Relaxed structures from a DFT study of Sn on Ga's site next to a vacancy of O in Ga2O3 (C2/m)

They can include metastable forms and reference structures, such as a clean host or a free molecule. Learned potentials proposed many of the starting structures, and made any amorphous part.

A periodic cell (Ga67O101Sn, charge +1), relaxed in HSE06:
169
Lattice="-3.3507 -4.5598 -11.2842 -1.3888 -12.1593 5.641 -10.8679 6.0797 -5.6454" pbc="T T T"
Ga -13.514 1.525 -15.276
O -13.063 -4.565 -13.46
O -13.064 -1.503 -13.506
O -13.053 1.532 -13.502
Ga -10.146 -3.033 -12.985
Ga -10.181 -0.008 -12.948
O -9.183 -1.517 -12.659
O -9.203 -4.562 -12.627
Ga -13.418 -3.005 -12.367
Ga -13.43 -6.079 -12.301
Ga -13.405 0.017 -12.344
O -11.511 -3.014 -11.697
O -11.491 -6.08 -11.558
O -5.39 -4.557 -11.647
O -11.521 0.003 -11.649
O -13.526 -7.563 -10.871
O -7.443 -6.079 -10.923
O -13.528 -4.595 -10.869
O -7.451 -3.048 -10.915
O -13.562 -1.529 -10.931
Ga -11.631 -7.738 -10.394
Ga -11.632 -4.423 -10.387
Ga -11.682 -10.688 -10.242
Ga -5.544 -6.077 -10.239
Ga -5.555 -3.04 -10.237
Ga -11.686 -1.469 -10.233
Ga -11.682 1.54 -10.241
O -9.797 -7.59 -9.882
O -3.635 -6.072 -9.92
O -9.798 -4.569 -9.879
O -9.776 -1.517 -9.918
O -9.772 1.519 -9.917
Ga -8.782 -9.126 -9.619
Ga -8.763 -6.079 -9.63
Ga -8.784 -3.032 -9.614
Ga -8.781 0.002 -9.623
O -12.032 -12.179 -9.082
O -11.999 -9.127 -9.104
O -5.889 -7.596 -9.081
O -5.892 -4.56 -9.082
O -11.998 -3.031 -9.097
O -5.896 -1.522 -9.08
O -12.033 0.024 -9.075
O -12.029 3.052 -9.084
O -8.319 -12.159 -7.851
O -8.344 -6.08 -7.854
O -8.33 -9.118 -7.849
O -8.336 -3.039 -7.842
O -8.325 -0.002 -7.847
Sn -11.749 -6.076 -7.699
Ga -5.445 -13.677 -7.304
Ga -5.443 -10.638 -7.304
Ga -11.556 -9.14 -7.309
Ga -5.436 -7.595 -7.306
Ga -5.433 -4.556 -7.308
Ga -11.554 -3.015 -7.302
Ga -5.444 -1.522 -7.305
Ga -11.568 0.02 -7.3
Ga -11.566 3.05 -7.311
O -4.456 -12.158 -6.996
O -10.575 -10.654 -7.025
O -4.449 -9.12 -7.006
O -10.593 -7.605 -7.012
O -4.445 -6.076 -7.018
O -10.593 -4.551 -7.001
O -4.442 -3.034 -7.022
O -10.579 -1.498 -7.015
O -10.577 1.533 -7.014
O -10.576 4.566 -7.017
Ga -8.663 -13.675 -6.688
Ga -8.664 -10.642 -6.691
Ga -8.677 -7.599 -6.688
Ga -8.676 -4.562 -6.684
Ga -2.533 -3.036 -6.689
Ga -8.67 -1.516 -6.683
Ga -8.666 1.519 -6.695
O -6.782 -13.684 -6.004
O -6.779 -10.639 -6.006
O -12.906 -9.121 -6.016
O -6.779 -7.6 -6.013
O -12.922 -6.075 -5.994
O -6.779 -4.559 -6.016
O -6.779 -1.522 -6
O -6.778 1.517 -6.01
O -8.83 -12.161 -5.282
O -8.832 -9.121 -5.288
O -8.827 -6.082 -5.294
O -2.701 -4.557 -5.286
O -8.832 -3.037 -5.274
O -2.71 -1.522 -5.276
O -8.829 -0.002 -5.274
O -8.827 3.042 -5.293
Ga -6.946 -12.161 -4.596
Ga -6.943 -9.122 -4.603
Ga -13.065 -7.59 -4.602
Ga -6.937 -6.088 -4.614
Ga -6.942 -3.043 -4.606
Ga -6.942 -0.009 -4.603
Ga -6.94 3.028 -4.613
O -5.024 -15.193 -4.272
O -5.029 -12.159 -4.269
O -5.023 -9.124 -4.274
O -11.162 -7.607 -4.273
O -5.025 -6.083 -4.276
O -5.035 -3.044 -4.264
O -11.154 -1.517 -4.253
O -5.033 -0.002 -4.263
O -11.152 1.518 -4.258
O -11.154 -4.548 -4.25
Ga -4.049 -13.678 -3.965
Ga -4.051 -10.639 -3.963
Ga -10.17 -9.122 -3.988
Ga -4.039 -7.602 -3.983
Ga -10.181 -6.083 -4.015
Ga -4.039 -4.562 -3.985
Ga -10.162 -3.033 -3.965
Ga -4.048 -1.524 -3.975
Ga -10.162 0 -3.967
Ga -10.168 3.046 -4
O -7.283 -4.567 -3.457
O -7.288 1.513 -3.453
O -7.281 -10.64 -3.443
O -7.276 -7.603 -3.447
O -7.29 -1.525 -3.424
O -3.552 -13.656 -2.199
O -3.551 -10.658 -2.198
O -9.706 -9.126 -2.216
O -3.571 -7.606 -2.21
O -9.716 -6.094 -2.234
O -3.597 -4.561 -2.205
O -9.709 -3.03 -2.176
O -3.602 -1.522 -2.198
O -3.6 1.519 -2.2
Ga -6.832 -10.64 -1.669
Ga -6.819 -7.612 -1.674
Ga -6.79 -4.58 -1.706
Ga -6.819 -1.526 -1.658
O -5.845 -12.161 -1.376
O -5.827 -9.129 -1.383
O -5.826 -6.096 -1.379
O -11.966 -4.553 -1.364
O -5.851 -3.047 -1.344
Ga -10.053 -7.611 -1.07
Ga -10.065 -4.595 -1.093
Ga -3.959 -12.156 -0.998
Ga -3.919 -9.117 -1.043
Ga -3.918 -6.086 -1.048
Ga -3.921 -3.045 -1.045
Ga -3.924 0.001 -1.044
O -2.034 -9.112 -0.363
O -8.163 -7.605 -0.373
O -2.039 -6.071 -0.357
O -8.158 -4.589 -0.418
O -2.037 -3.037 -0.362
O -10.208 -6.069 0.347
O -4.096 -10.632 0.365
O -4.086 -7.598 0.36
O -4.096 -4.551 0.366
Ga -2.192 -10.635 1.046
Ga -2.199 -4.557 1.049
Ga -2.198 -7.597 1.051
O -6.422 -9.118 1.369
O -6.421 -6.082 1.362
Ga -5.435 -10.638 1.663
Ga -5.427 -7.602 1.659
O -2.545 -12.151 2.207
O -2.543 -9.117 2.206
O -2.542 -6.077 2.207
Ga -2.087 -12.156 3.979

A periodic cell (Ga67O101Sn, charge +2, net moment 1 μB), relaxed in HSE06:
169
Lattice="-3.3507 -4.5598 -11.2842 -1.3888 -12.1593 5.641 -10.8679 6.0797 -5.6454" pbc="T T T"
Ga -13.522 1.509 -15.278
O -13.078 -4.57 -13.485
O -13.07 -1.518 -13.493
O -13.075 1.528 -13.51
Ga -10.162 0.013 -12.958
Ga -10.132 -3.04 -12.923
O -9.149 -1.505 -12.652
O -9.144 -4.573 -12.646
Ga -13.405 0.011 -12.359
Ga -13.409 -6.093 -12.344
Ga -13.402 -3.039 -12.345
O -11.523 -6.093 -11.67
O -5.415 -4.609 -11.709
O -11.505 -3.042 -11.659
O -11.52 0.013 -11.681
O -7.416 -6.072 -10.955
O -13.571 -7.597 -10.926
O -13.557 -4.536 -10.898
O -13.55 -1.549 -10.905
Ga -11.691 -4.626 -10.313
Ga -11.689 -1.448 -10.318
Ga -11.69 -10.633 -10.239
Ga -11.669 -7.612 -10.235
Ga -5.548 -6.17 -10.245
Sn -5.68 -3.04 -10.24
Ga -11.664 1.534 -10.248
O -9.761 -4.589 -10.012
O -9.76 -1.478 -10.013
O -9.752 -7.567 -9.925
O -3.65 -6.087 -9.921
O -9.749 1.504 -9.921
Ga -8.779 -9.093 -9.638
Ga -8.737 -6.055 -9.628
Ga -8.738 -0.01 -9.622
O -12.015 -12.157 -9.082
O -12.025 -9.114 -9.081
O -5.906 -7.638 -9.076
O -12.028 -6.081 -9.092
O -11.661 -3.036 -9.054
Ga -9.605 -3.033 -9.119
O -12.021 0.007 -9.098
O -12.013 3.038 -9.092
O -5.911 -4.664 -9.032
O -5.919 -1.413 -9.033
O -8.301 -12.06 -7.924
O -8.319 -9.08 -7.864
O -8.333 -6.046 -7.844
O -8.389 -3.032 -7.796
O -8.33 -0.013 -7.835
Ga -5.435 -10.633 -7.303
Ga -11.558 -9.108 -7.311
Ga -5.443 -7.611 -7.3
Ga -11.568 -6.075 -7.318
Ga -5.428 -1.492 -7.251
Ga -11.567 0.002 -7.322
Ga -11.558 3.028 -7.319
Ga -5.427 -4.58 -7.245
Ga -11.622 -3.034 -7.175
O -4.458 -3.035 -7.059
O -4.451 -12.154 -7.002
O -10.567 -10.628 -7.026
O -4.446 -9.121 -7.004
O -10.578 -7.585 -7.019
O -4.443 -6.098 -7.002
O -10.578 -4.542 -7.033
O -10.573 -1.529 -7.035
O -10.574 1.511 -7.017
O -10.571 4.545 -7.01
Ga -8.646 -13.525 -6.844
Ga -8.667 -10.57 -6.706
Ga -8.668 -7.573 -6.701
Ga -2.53 -3.039 -6.705
Ga -8.666 1.521 -6.69
Ga -8.659 -4.568 -6.623
Ga -8.654 -1.496 -6.617
O -6.811 -13.629 -6.064
O -6.783 -10.617 -6.01
O -12.901 -9.121 -6.017
O -6.785 -7.583 -6.004
O -12.907 -6.073 -6.014
O -6.781 -4.553 -5.981
O -6.772 -1.519 -5.974
O -6.78 1.512 -5.987
O -8.812 -12.165 -5.315
O -8.834 -9.104 -5.29
O -8.835 -6.066 -5.274
O -2.695 -4.563 -5.3
O -2.696 -1.53 -5.313
O -8.829 -0.006 -5.258
O -8.826 3.033 -5.276
O -8.83 -3.037 -5.241
Ga -6.945 -12.069 -4.604
Ga -6.954 -9.084 -4.597
Ga -13.064 -7.609 -4.617
Ga -6.94 -6.075 -4.578
Ga -6.944 -3.044 -4.558
Ga -6.938 0.008 -4.566
Ga -6.945 3.038 -4.587
O -5.05 -15.194 -4.272
O -5.043 -12.154 -4.277
O -5.045 -9.118 -4.268
O -11.162 -7.603 -4.27
O -5.028 -6.089 -4.274
O -11.177 -4.566 -4.275
O -5.028 -3.069 -4.301
O -11.173 -1.536 -4.28
O -11.161 1.511 -4.27
O -5.016 -0.01 -4.236
Ga -4.032 -13.664 -3.987
Ga -4.057 -10.633 -3.978
Ga -10.171 -9.124 -3.982
Ga -4.05 -7.606 -3.984
Ga -10.179 -6.084 -3.978
Ga -4.026 -4.578 -3.993
Ga -10.184 -3.051 -3.966
Ga -4.043 -1.554 -4.043
Ga -10.187 -0.013 -3.975
Ga -10.171 3.03 -3.986
O -7.306 -10.602 -3.432
O -7.302 -7.586 -3.435
O -7.285 -4.564 -3.419
O -7.267 -1.517 -3.418
O -7.254 1.523 -3.411
O -3.552 -1.619 -2.276
O -3.59 -13.674 -2.218
O -3.563 -10.625 -2.209
O -9.708 -9.125 -2.207
O -3.544 -7.637 -2.22
O -9.729 -6.082 -2.203
O -3.563 -4.599 -2.222
O -9.734 -3.052 -2.2
O -3.632 1.521 -2.132
Ga -6.845 -10.629 -1.657
Ga -6.841 -7.594 -1.665
Ga -6.805 -1.533 -1.653
Ga -6.816 -4.573 -1.65
O -5.83 -12.134 -1.362
O -5.854 -9.114 -1.367
O -5.824 -6.095 -1.383
O -11.978 -4.567 -1.352
O -5.819 -3.054 -1.377
Ga -3.9 -0.152 -1.199
Ga -3.916 -12.155 -1.057
Ga -10.046 -7.61 -1.051
Ga -3.912 -6.11 -1.068
Ga -3.916 -3.11 -1.061
Ga -3.964 -9.126 -1.043
Ga -10.047 -4.568 -1.043
O -8.169 -7.599 -0.358
O -2.031 -6.101 -0.367
O -8.166 -4.556 -0.363
O -2.033 -3.064 -0.371
O -2.087 -9.128 -0.318
O -4.095 -7.599 0.338
O -4.104 -10.645 0.373
O -10.224 -6.075 0.36
O -4.082 -4.573 0.35
Ga -2.198 -4.592 1.041
Ga -2.224 -10.657 1.058
Ga -2.223 -7.601 1.068
O -6.432 -6.043 1.345
O -6.412 -9.114 1.399
Ga -5.456 -7.561 1.594
Ga -5.434 -10.639 1.674
O -2.57 -12.174 2.199
O -2.575 -9.131 2.213
O -2.544 -6.09 2.21
Ga -2.046 -12.178 3.946
Ga -2.052 -9.117 3.957

A periodic cell (Ga67O101Sn, charge +3), relaxed in HSE06:
169
Lattice="-3.3507 -4.5598 -11.2842 -1.3888 -12.1593 5.641 -10.8679 6.0797 -5.6454" pbc="T T T"
Ga -13.489 1.513 -15.27
O -13.029 -4.587 -13.463
O -13.048 -1.529 -13.488
O -13.057 1.509 -13.494
Ga -10.235 -3.015 -12.94
Ga -10.18 0.007 -12.945
O -9.195 -1.529 -12.655
O -9.272 -4.603 -12.632
Ga -13.512 -6.065 -12.304
Ga -13.411 -3.032 -12.333
Ga -13.399 -0.006 -12.336
O -5.324 -4.573 -11.671
O -11.534 -3.048 -11.622
O -11.512 -0.007 -11.642
O -11.29 -6.082 -11.517
O -7.498 -6.102 -11.036
O -13.565 -7.557 -10.927
O -13.573 -4.598 -10.928
O -7.452 -3.067 -10.926
O -13.57 -1.527 -10.932
Ga -9.28 -6.119 -10.577
Ga -11.655 -10.64 -10.24
Ga -11.744 -7.639 -10.175
Ga -5.509 -6.114 -10.208
Ga -11.739 -4.524 -10.178
Ga -5.523 -3.033 -10.218
Ga -11.677 -1.508 -10.233
Ga -11.685 1.52 -10.236
O -3.622 -6.083 -9.909
O -9.756 -1.554 -9.894
O -9.78 1.505 -9.907
O -9.817 -7.628 -9.795
O -9.799 -4.567 -9.833
Ga -8.737 -9.095 -9.583
Ga -8.772 -3.074 -9.575
Ga -8.795 -0.015 -9.622
O -12.013 -12.148 -9.08
O -12.062 -9.145 -9.059
O -5.936 -7.593 -9.081
O -12.059 -6.08 -9.061
O -5.923 -4.585 -9.11
O -12.051 -3.018 -9.059
O -5.912 -1.536 -9.084
O -12.024 0.002 -9.077
O -12.003 3.051 -9.083
O -8.311 -12.154 -7.863
O -8.316 0.026 -7.854
O -8.32 -9.106 -7.796
O -8.332 -3.048 -7.8
Ga -5.481 -10.625 -7.313
Ga -11.557 -9.126 -7.3
Ga -5.434 -7.606 -7.312
Ga -11.557 -6.081 -7.308
Ga -5.429 -4.561 -7.332
Ga -11.566 -3.024 -7.297
Ga -5.433 -1.522 -7.316
Ga -11.569 0.01 -7.302
Ga -11.548 3.052 -7.308
O -10.542 -4.564 -7.058
O -4.504 -12.153 -7.025
O -10.565 -10.64 -7.006
O -4.458 -9.127 -7.018
O -10.53 -7.591 -7.048
O -4.454 -6.082 -7.03
O -4.453 -3.047 -7.026
O -10.573 -1.511 -7.002
O -10.58 1.529 -7.006
O -10.536 4.557 -7.022
Ga -8.684 -13.623 -6.69
Ga -8.664 -10.676 -6.691
Ga -2.52 -3.048 -6.712
Ga -8.669 -1.453 -6.699
Ga -8.673 1.54 -6.678
Ga -8.737 -7.778 -6.478
Ga -8.757 -4.377 -6.487
O -6.84 -7.539 -6.071
O -6.836 -4.592 -6.074
O -6.803 -13.711 -6.01
O -6.797 -10.633 -5.989
O -12.891 -9.11 -6.009
O -12.885 -6.074 -6.01
O -6.78 -1.523 -6.023
O -6.768 1.52 -5.995
O -8.863 -6.068 -5.403
O -8.836 -12.174 -5.284
O -2.692 -4.554 -5.29
O -2.682 -1.519 -5.319
O -8.838 0.023 -5.287
O -8.815 3.045 -5.272
O -8.839 -9.169 -5.198
O -8.85 -2.988 -5.213
Ga -6.952 -12.17 -4.589
Ga -13.061 -7.599 -4.609
Ga -6.912 -6.082 -4.627
Ga -6.924 -3.032 -4.632
Ga -6.941 0.041 -4.645
Ga -6.946 3.056 -4.588
Ga -6.932 -9.161 -4.539
O -5.019 -15.213 -4.279
O -5.047 -12.172 -4.284
O -5.033 -9.121 -4.295
O -11.134 -7.596 -4.299
O -5.025 -6.089 -4.306
O -11.131 -4.537 -4.286
O -5.043 -3.057 -4.291
O -11.176 -1.494 -4.242
O -5.036 0.002 -4.228
O -11.165 1.525 -4.247
Ga -4.047 -1.536 -4.091
Ga -4.053 -13.682 -3.983
Ga -4.067 -10.651 -3.985
Ga -4.033 -7.606 -3.987
Ga -10.173 -6.07 -3.993
Ga -4.036 -4.576 -4.011
Ga -10.164 0.012 -3.965
Ga -10.152 3.035 -3.978
Ga -10.216 -9.139 -3.921
Ga -10.204 -3 -3.911
O -7.286 -7.589 -3.472
O -7.266 -4.55 -3.465
O -7.334 -1.504 -3.537
O -7.281 -10.667 -3.42
O -7.279 1.519 -3.434
O -3.559 -1.589 -2.312
O -3.584 1.597 -2.28
O -3.577 -13.685 -2.222
O -3.584 -10.642 -2.224
O -9.69 -9.112 -2.184
O -3.588 -7.602 -2.215
O -9.692 -6.06 -2.231
O -3.602 -4.584 -2.23
O -9.656 -2.983 -2.162
Ga -6.968 -1.537 -1.815
Ga -6.817 -10.646 -1.651
Ga -6.826 -7.593 -1.681
Ga -6.829 -4.552 -1.666
O -5.835 -12.169 -1.355
O -5.839 -9.115 -1.399
O -5.843 -6.068 -1.39
O -11.931 -4.523 -1.389
O -5.873 -2.974 -1.322
Ga -3.908 -12.162 -1.077
Ga -3.922 -9.122 -1.07
Ga -3.934 -6.102 -1.05
Ga -3.887 -3.104 -1.097
Sn -3.885 0.003 -1.126
Ga -10.022 -7.584 -1.041
Ga -10.025 -4.552 -1.048
O -2.032 -9.123 -0.364
O -8.152 -7.581 -0.368
O -2.047 -6.066 -0.361
O -8.162 -4.546 -0.355
O -2.038 -3.01 -0.367
O -4.081 -10.643 0.328
O -4.091 -7.599 0.347
O -10.203 -6.065 0.344
O -4.099 -4.532 0.349
Ga -2.196 -10.632 1.031
Ga -2.216 -7.591 1.046
Ga -2.203 -4.568 1.044
O -6.426 -9.092 1.349
O -6.397 -6.044 1.39
Ga -5.446 -10.609 1.567
Ga -5.43 -7.578 1.644
O -2.525 -12.151 2.202
O -2.546 -9.123 2.19
O -2.59 -6.067 2.2
Ga -1.982 -12.149 3.951
Ga -2.122 -9.124 3.967

A periodic cell (Ga67O101Sn, charge +2, net moment 1 μB), relaxed in HSE06:
169
Lattice="-3.3507 -4.5598 -11.2842 -1.3888 -12.1593 5.641 -10.8679 6.0797 -5.6454" pbc="T T T"
Ga -13.5 1.518 -15.275
O -13.068 -4.555 -13.488
O -13.057 -1.524 -13.492
O -13.057 1.517 -13.5
Ga -10.24 -2.997 -12.963
Ga -10.182 0.015 -12.957
O -9.273 -4.553 -12.682
O -9.194 -1.515 -12.666
Ga -13.428 -6.067 -12.321
Ga -13.42 -3.037 -12.331
Ga -13.401 -0.001 -12.343
O -5.339 -4.56 -11.666
O -11.516 0.001 -11.653
O -11.533 -6.077 -11.634
O -11.53 -3.037 -11.639
O -13.571 -7.595 -10.926
O -7.446 -6.1 -10.934
O -13.58 -4.557 -10.926
O -7.451 -3.032 -10.906
O -13.572 -1.518 -10.933
Ga -11.669 -10.629 -10.254
Ga -11.689 -7.592 -10.243
Ga -5.511 -6.112 -10.23
Ga -11.692 -4.558 -10.24
Ga -5.523 -3.02 -10.21
Ga -11.687 -1.514 -10.242
Ga -11.686 1.517 -10.247
O -9.763 -7.585 -9.91
O -3.626 -6.082 -9.916
O -9.752 -4.571 -9.92
O -9.767 -1.521 -9.911
O -9.778 1.514 -9.918
Ga -8.778 -9.106 -9.618
Ga -8.767 -6.085 -9.568
Ga -8.805 -3.039 -9.583
Ga -8.787 0.001 -9.625
O -12.019 -12.143 -9.092
O -12.017 -9.111 -9.094
O -5.93 -7.596 -9.085
O -12.024 -6.074 -9.082
O -5.913 -4.576 -9.106
O -12.011 -3.041 -9.086
O -5.909 -1.522 -9.075
O -12.027 0 -9.086
O -12.011 3.046 -9.092
O -8.315 -12.149 -7.871
O -8.316 0.021 -7.854
O -8.336 -9.106 -7.831
O -8.333 -3.031 -7.815
Ga -5.447 -13.675 -7.31
Ga -5.452 -10.636 -7.311
Ga -11.565 -9.116 -7.323
Ga -5.435 -7.6 -7.319
Ga -11.572 -6.074 -7.315
Ga -5.433 -4.56 -7.328
Ga -11.567 -3.03 -7.314
Ga -5.444 -1.52 -7.299
Ga -11.57 0.004 -7.311
Ga -11.564 3.039 -7.314
O -10.543 -7.583 -7.062
O -10.541 -4.564 -7.066
O -4.466 -12.154 -7.017
O -10.57 -10.63 -7.02
O -4.464 -9.117 -7.017
O -4.452 -6.079 -7.033
O -4.456 -3.043 -7.028
O -10.574 -1.515 -7.015
O -10.578 1.522 -7.019
O -10.559 4.552 -7.029
Ga -8.677 -13.621 -6.696
Ga -8.664 -10.662 -6.703
Ga -2.53 -3.044 -6.707
Ga -8.669 -1.461 -6.687
Ga -8.669 1.536 -6.683
Ga -8.726 -7.739 -6.538
Ga -8.728 -4.407 -6.532
O -6.831 -7.553 -6.07
O -6.829 -4.599 -6.076
O -6.793 -13.693 -6.009
O -6.792 -10.63 -6.003
O -12.895 -9.108 -6.021
O -12.898 -6.077 -6.017
O -6.785 -1.524 -5.996
O -6.776 1.517 -5.999
O -8.861 -6.075 -5.395
O -8.834 -12.162 -5.29
O -2.697 -4.554 -5.294
O -2.696 -1.521 -5.302
O -8.838 0.01 -5.281
O -8.826 3.047 -5.287
O -8.841 -9.148 -5.236
O -8.844 -3.004 -5.23
Ga -6.944 -12.164 -4.593
Ga -6.936 -9.152 -4.563
Ga -13.068 -7.602 -4.615
Ga -6.919 -6.082 -4.639
Ga -6.94 -3.012 -4.573
Ga -6.951 0.019 -4.595
Ga -6.946 3.058 -4.609
O -5.023 -15.205 -4.273
O -5.041 -12.167 -4.275
O -5.04 -9.119 -4.288
O -11.144 -7.596 -4.307
O -5.028 -6.087 -4.304
O -11.146 -4.551 -4.307
O -5.04 -3.06 -4.301
O -11.175 -1.502 -4.271
O -11.17 1.531 -4.27
O -5.034 0.001 -4.239
Ga -4.055 -1.538 -4.05
Ga -4.039 -13.678 -3.987
Ga -4.055 -10.644 -3.99
Ga -4.04 -7.605 -3.993
Ga -10.174 -6.073 -3.999
Ga -4.036 -4.574 -4.002
Ga -10.181 0.012 -3.977
Ga -10.156 3.035 -3.983
Ga -10.206 -9.13 -3.946
Ga -10.211 -3.016 -3.941
O -7.293 -7.592 -3.479
O -7.289 -4.571 -3.48
O -7.298 1.539 -3.452
O -7.29 -10.657 -3.43
O -7.293 -1.507 -3.441
O -3.592 -1.585 -2.259
O -3.589 1.578 -2.252
O -3.582 -13.682 -2.216
O -3.588 -10.645 -2.222
O -9.699 -9.114 -2.2
O -3.58 -7.612 -2.223
O -9.709 -6.069 -2.232
O -3.588 -4.588 -2.225
O -9.701 -3.022 -2.195
Ga -6.83 -10.647 -1.657
Ga -6.833 -7.604 -1.691
Ga -6.833 -4.575 -1.691
Ga -6.887 -1.549 -1.666
O -5.843 -12.166 -1.358
O -5.843 -9.121 -1.399
O -5.839 -6.088 -1.403
O -11.95 -4.541 -1.388
O -5.85 -3.044 -1.4
Ga -3.923 -12.163 -1.071
Ga -3.926 -9.127 -1.07
Ga -10.04 -7.589 -1.053
Ga -3.929 -6.107 -1.062
Ga -3.939 -3.114 -1.058
Sn -3.941 -0.003 -1.052
Ga -10.041 -4.55 -1.049
O -2.033 -9.129 -0.374
O -8.162 -7.59 -0.38
O -2.045 -6.078 -0.368
O -8.159 -4.553 -0.377
O -2.047 -3.031 -0.373
O -4.087 -10.642 0.338
O -4.09 -7.607 0.343
O -10.211 -6.072 0.341
O -4.097 -4.56 0.352
Ga -2.203 -10.635 1.031
Ga -2.213 -7.597 1.041
Ga -2.207 -4.572 1.039
O -6.426 -9.102 1.351
O -6.41 -6.063 1.365
Ga -5.444 -10.619 1.595
Ga -5.432 -7.587 1.636
O -2.539 -12.157 2.194
O -2.54 -9.123 2.195
O -2.568 -6.076 2.201
Ga -2.016 -12.155 3.948

A periodic cell (Ga67O101Sn, charge +1), relaxed in HSE06:
169
Lattice="-3.3507 -4.5598 -11.2842 -1.3888 -12.1593 5.641 -10.8679 6.0797 -5.6454" pbc="T T T"
Ga -13.612 1.554 -15.302
O -13.059 -4.567 -13.483
O -13.056 -1.518 -13.492
O -13.102 1.539 -13.532
Ga -10.144 0.004 -12.957
Ga -10.117 -3.043 -12.926
O -9.133 -1.511 -12.657
O -9.133 -4.574 -12.649
Ga -13.394 0.021 -12.375
Ga -13.404 -6.095 -12.343
Ga -13.39 -3.038 -12.344
O -11.523 -6.098 -11.668
O -11.49 -3.041 -11.66
O -11.515 0.018 -11.687
O -13.596 -7.605 -10.917
O -7.425 -6.109 -10.95
O -13.545 -4.529 -10.899
O -13.539 -1.552 -10.9
Ga -5.537 -6.153 -10.259
Ga -11.684 -4.626 -10.309
Ga -11.684 -1.446 -10.315
Ga -11.713 -10.636 -10.231
Ga -11.692 -7.615 -10.228
Sn -6.024 -3.04 -10.234
Ga -11.666 1.538 -10.248
O -9.761 -4.606 -10.011
O -9.76 -1.459 -10.012
O -9.768 -7.578 -9.919
O -3.645 -6.102 -9.923
O -9.752 1.515 -9.917
Ga -8.791 -9.103 -9.641
Ga -8.735 -6.075 -9.627
Ga -8.728 0.006 -9.623
Ga -9.553 -3.033 -9.168
O -12.009 -12.166 -9.08
O -12.029 -9.117 -9.074
O -5.895 -7.64 -9.081
O -12.027 -6.079 -9.089
O -11.641 -3.034 -9.061
O -12.019 0.011 -9.096
O -12.015 3.041 -9.091
O -5.908 -4.706 -9.002
O -5.917 -1.369 -9.005
O -8.326 -12.07 -7.922
O -8.328 -9.087 -7.867
O -8.346 -6.056 -7.84
O -8.387 -3.033 -7.8
O -8.337 -0.008 -7.834
Ga -5.426 -10.63 -7.303
Ga -11.559 -9.11 -7.307
Ga -5.434 -7.608 -7.308
Ga -11.562 -6.076 -7.318
Ga -5.412 -1.485 -7.253
Ga -11.562 0.005 -7.319
Ga -11.559 3.03 -7.315
Ga -5.412 -4.585 -7.246
Ga -11.601 -3.033 -7.185
O -4.428 -12.144 -7.019
O -10.57 -10.626 -7.022
O -4.433 -9.118 -7.008
O -10.579 -7.589 -7.017
O -4.429 -6.106 -6.979
O -10.572 -4.547 -7.027
O -4.46 -3.034 -7.021
O -10.566 -1.522 -7.029
O -10.57 1.514 -7.018
O -10.556 4.538 -7.028
Ga -8.615 -13.554 -6.818
Ga -8.663 -10.583 -6.705
Ga -8.667 -7.583 -6.698
Ga -2.535 -3.034 -6.716
Ga -8.661 1.525 -6.692
Ga -8.654 -4.573 -6.624
Ga -8.648 -1.494 -6.62
O -6.79 -13.529 -6.086
O -6.776 -10.59 -6.019
O -12.906 -9.118 -6.021
O -6.778 -7.58 -6.01
O -12.906 -6.076 -6.023
O -6.777 -4.556 -5.98
O -6.767 -1.519 -5.975
O -6.775 1.512 -5.997
O -8.816 -12.129 -5.314
O -8.833 -9.095 -5.293
O -8.833 -6.068 -5.27
O -2.689 -4.564 -5.298
O -2.693 -1.525 -5.311
O -8.822 -0.005 -5.258
O -8.818 3.028 -5.278
O -8.826 -3.037 -5.243
Ga -6.931 -12.085 -4.621
Ga -6.943 -9.088 -4.606
Ga -13.066 -7.604 -4.614
Ga -6.936 -6.075 -4.581
Ga -6.938 -3.045 -4.56
Ga -6.931 0.005 -4.57
Ga -6.94 3.034 -4.592
O -5.182 -15.192 -4.292
O -5.036 -12.137 -4.284
O -5.032 -9.116 -4.271
O -11.16 -7.6 -4.275
O -5.024 -6.087 -4.268
O -11.168 -4.564 -4.284
O -5.027 -3.069 -4.291
O -11.16 -1.532 -4.281
O -11.149 1.511 -4.268
O -5.014 -0.009 -4.248
Ga -4.121 -13.706 -4.01
Ga -4.043 -10.634 -3.979
Ga -10.166 -9.118 -3.983
Ga -4.042 -7.603 -3.985
Ga -10.177 -6.082 -3.974
Ga -4.021 -4.576 -3.991
Ga -10.178 -3.05 -3.963
Ga -4.041 -1.55 -4.037
Ga -10.176 -0.01 -3.971
Ga -10.159 3.033 -3.984
O -7.294 -10.598 -3.444
O -7.294 -7.587 -3.44
O -7.285 -4.565 -3.42
O -7.263 -1.518 -3.416
O -7.248 1.52 -3.414
O -3.577 -1.613 -2.269
O -3.617 -13.679 -2.241
O -3.551 -10.618 -2.212
O -9.697 -9.123 -2.21
O -3.544 -7.629 -2.218
O -9.721 -6.079 -2.201
O -3.568 -4.597 -2.219
O -9.723 -3.055 -2.198
O -3.597 1.519 -2.167
Ga -6.839 -10.629 -1.67
Ga -6.844 -7.595 -1.666
Ga -6.831 -4.575 -1.645
Ga -6.797 -1.532 -1.649
O -5.85 -9.111 -1.374
O -5.831 -6.094 -1.383
O -11.978 -4.566 -1.373
O -5.83 -3.062 -1.371
O -5.818 -12.123 -1.348
Ga -3.874 -0.126 -1.17
Ga -3.908 -12.157 -1.072
Ga -3.916 -6.105 -1.062
Ga -3.921 -3.101 -1.055
Ga -3.956 -9.123 -1.043
Ga -10.049 -7.606 -1.049
Ga -10.064 -4.568 -1.033
O -8.176 -7.595 -0.36
O -2.028 -6.103 -0.367
O -8.179 -4.559 -0.356
O -2.032 -3.09 -0.373
O -2.046 -0.15 -0.443
O -2.073 -9.122 -0.328
O -4.094 -7.599 0.341
O -4.09 -10.637 0.365
O -10.251 -6.069 0.37
O -4.089 -4.584 0.353
Ga -2.193 -4.587 1.039
Ga -2.217 -10.651 1.062
Ga -2.214 -7.599 1.066
O -6.445 -6.051 1.341
O -6.411 -9.119 1.379
Ga -5.461 -7.566 1.598
Ga -5.425 -10.64 1.662
O -2.553 -12.171 2.196
O -2.552 -9.124 2.209
O -2.535 -6.088 2.208
Ga -2.057 -12.183 3.96
Ga -2.057 -9.107 3.971
